C$_{14}$H$_8$ClNO$_2$ (space group P2$_1$2$_1$2$_1$)
functional: r2SCAN+D3(BJ)
calculated band gap: 2.00 eV

Ga$_2$SiSe (space group I-42d), sheared by +4.5% between the [100] and [001] axes
functional: LDA
calculated smallest direct gap: 0.677 eV

InPd$_2$Hf (space group P4/mmm), uniaxial strain ε = -0.75% along [100]
functional: r2SCAN
volume: 18.1 Å³ per atom

ordered Hf$_{0.5}$Ti$_{0.5}$Si$_{0.5}$Ge$_{0.5}$ (space group P2$_1$/m)
functional: PBEsol
volume: 16.2 Å³ per atom